First-principles data

Formula  Case  Theory  Remark  Result
RuCl4 + B → RuCl3 + BCl reaction with all species adsorbed on Ru(0001)  -  RPBE//rev-vdW-DF2  this method puts whole depositions too far uphill  reaction energy with each species adsorbed separately -0.11 eV
reaction Al(dmap)Cl2* → Al(dmap)Cl* + Cl* on Al/Ni-terminated NiAl(110)  dmap: 1-dimethylamino-2-propoxide  optB88-vdW//rev-vdW-DF2  this method puts whole depositions too far uphill; an adsorbate has partly split  reaction energy with each species adsorbed separately 0.24 eV
Cu2O(100) with 5.6 bridging OH/nm² (model of native copper oxide)  reaction [C2H5O]* + Hf(NMe2)4 → NMe2* + [C2H5O]Hf(NMe2)3 (Hf(NMe2)4 = tetrakis(dimethylamido)hafnium) at a full inhibitor layer of ethanol (bound by EtOH + OH* → C2H5O* + H2O; 5.6 per nm²), less one molecule per cell,, 1.43 nm² cell  rev-vdW-DF2//r²SCAN+rVV10  not checked against measurements; other bonds change too  E(separated products) − E(separated reactants) 0.57 eV
SiH* → H* + Si* on SiCl-precovered Mo(110) (7.1 SiCl/nm²)  1.12 nm² cell  RPBE//rev-vdW-DF2  not checked against measurements  reaction energy with each species adsorbed separately 0.78 eV
CH3N(CH2)CH2C(CH2)O(ads) → CH2C(CH2)O(ads) + CH3NCH2(ads) on Cu(111)  -  RPBE//rev-vdW-DF2  not checked against measurements  reaction energy with each species adsorbed separately -0.28 eV
H-transfer step from adsorbed CH3CHCH3 to the W(110) surface, CH3CHCH3* → CH3CCH3* + H*  -  RPBE//rev-vdW-DF2  not checked against measurements  reaction energy with each species adsorbed separately -0.28 eV
hydroxylated α-cristobalite SiO2(101) with 4.9 single silanols per nm²  reaction O-Hf(NEt2)3* + H → O-Hf(NEt2)2(NEtCHMe)* + H2 (hydrogen abstraction by a radical; following O-H* + Hf(NEt2)4 → O-Hf(NEt2)3* + HNEt2; the grafted Hf is bonded to one O and one OH of the surface), 1.63 nm² cell  HSE06-D3(BJ)//r²SCAN+rVV10  not checked against measurements  E(separated products) − E(separated reactants) -0.61 eV; reaction energy ΔE, separated reactants → adsorbed products (before desorption) -0.67 eV; product desorption energy 0.06 eV
formation of NH* and adsorbed atomic carbon from CNH* on silicon-terminated IrSi(011) in the b < a < c cell setting  -  r²SCAN+rVV10//rev-vdW-DF2  not checked against measurements  reaction energy with each species adsorbed separately 1.49 eV
amorphous Si3N4 with 4.3 NH2 and 4.3 NH per nm²  reaction [C2H3O2]* + MoCl5 → Cl* + [C2H3O2]MoCl4 at a full inhibitor layer of acetic acid (bound by AcOH + NH2* → C2H3O2* + NH3; 4.3 per nm²), less one molecule per cell,, 1.16 nm² cell  HSE06-D3(BJ)//r²SCAN+rVV10  not checked against measurements; its edge-sharing tetrahedra may be unusually reactive; its electronic state is in doubt; one patch of a glass that a learned potential made; the slab has a lower form  reaction energy to the adsorbed products, relative to the separated reactants -0.25 eV
porous OSG (SiCOH) network of composition Si27C18O45H54 with three Si atoms for every two methyl groups  reaction Si-O + HF → Si-F + H-O of one molecule with one Si-O bond, mean over 3 typical bonds  r²SCAN on r²SCAN+rVV10 geometries  the same calculation in r2SCAN+rVV10 missed its lab check on reaction energies; the glass is a bond-switching model  E(product) − E(empty glass) − E(free molecule) -0.20 eV
reaction Al(C2H5)(Cp)* → Al(C2H5)* + (Cp)* on Al/Rh-terminated RhAl(110)  -  r²SCAN+rVV10//rev-vdW-DF2  this method puts whole depositions too far uphill  reaction energy with each species adsorbed separately 0.12 eV
Rh(111) surface reaction step RhCl(CO)2(s) + AlH3(s) → AlH3Cl(s) + Rh(CO)2(s), with (s) denoting an adsorbed surface species  -  optB88-vdW//rev-vdW-DF2  this method puts whole depositions too far uphill  reaction energy with each species adsorbed separately -0.75 eV